Calculations on the etch step CF3I(g) → CF3 (on 1 O) + I (on 2 Ga), with the surface's Ga-O formed, and Ga-O and Ga-O parted (CF3I breaking its C-I bond) on clean β-Ga₂O₃(010) surface (in-plane cell area of 1.37 nm²) with transition-state theory on r2SCAN+rVV10 (remark: not checked against measurements; the surface is metastable, as it has a lower form) yield a log base 10 of the number of barrier crossings per second per open site from the gas at 250 °C and 1 Torr of -4.6, a log base 10 of the number of barrier crossings per second per open site from the gas at 600 °C and 1 Torr of -2.1, a log₁₀ of the surface reaction rate constant k (s⁻¹) from the adsorbed state at 25 °C of -13.0, a log₁₀ of the surface reaction rate constant k (s⁻¹) from the adsorbed state at 250 °C of -2.0 and a log₁₀ of the surface reaction rate constant k (s⁻¹) from the adsorbed state at 600 °C of 3.8.

Calculations on an O atom (bonded to 1 In, 2 Ga and 1 Zn; to 1 In and 2 Ga without the defect; 2.68 Å from the defect) at an O vacancy (charge +2; the missing O was bonded to 2 Ga and 2 Zn; nearest metals Ga at 1.7 Å, Zn at 2.1 Å, Ga at 2.5 Å, Zn at 2.7 Å and Ga at 3.1 Å) in low-density amorphous InGaZnO₄ (4.75 g/cm³) with LAK on r2SCAN geometries (remark: such values missed their lab check; a learned potential made the glass; includes a lasting rearrangement of the glass) yield an oxygen-17 quadrupolar coupling C_Q of 4.69 MHz.